KMn11O17 (R3m, #160) by PBE+U → formation enthalpy -1.95 eV/atom
tantalum pentoxide (Pmmn, #59) by SevenNet-l3i5 (machine-learned potential) (remark: doubtful) → ΔE relative to Pmm2 -43.60 meV/atom